{"formula": "ferroelectric orthorhombic HfO2", "case": "Si-Mg pair (Si_Hf–Mg_Hf)", "xc": "PBE0", "remark": "some electrons of Mg_Hf–Si_Hf(-4) may be the host's own; Mg_Hf–Si_Hf(-4) may not be converged", "binding energy (positive if they attract) (Mg_Hf(-2) + Si_Hf(-2) → Mg_Hf–Si_Hf(-4)) [eV]": -0.25}